Computed values

KSr3SbO6 (C2/c) by DFT (r2SCAN) => bulk modulus B_0 78 GPa
Pa2GeO6 (Cm) by DFT (r2SCAN) => bulk modulus B_0 136 GPa